Simulation summary

Within r²SCAN+D3(BJ), VNO5 (P4/nmm) is found to have an enthalpy of formation of -0.99 eV/atom.
Within HSE06+D3(BJ), As4SeS3Cl4 (Cm) is found to have an enthalpy of formation of -0.43 eV/atom.
Within PET-MAD-S 1.6+D3(BJ) (machine-learned potential), luzonite-type In0.25Ga0.75N is found to have an enthalpy of formation of -0.54 eV/atom.
Within DFT-LDA, TaNbPt2 (C2/m) (remark: doubtful: it includes the strain energy of another functional's geometry) is found to have an enthalpy of formation of -0.66 eV/atom.